Simulation summary

[PET-MAD-S 1.6 (machine-learned potential)] ZrAgGa2 (space group P4/mmm, No. 123), at 1.5 gigapascals: lowest zone-center optical phonon frequency (negative if imaginary) = 108.2 cm-1